With HSE06, we obtain for Mg4SnS6 (space group Cc, monoclinic) a calculated minimum vertical gap between the valence and conduction bands of 3.45 eV, a calculated energy gap including spin-orbit interaction of 3.43 eV and a calculated lowest direct bandgap including spin-orbit interaction of 3.44 eV. With HSE06, we obtain for C24H22N4O6 (space group P-1, triclinic) a calculated minimum vertical gap between the valence and conduction bands of 2.73 eV and a calculated energy gap including spin-orbit interaction of 2.66 eV.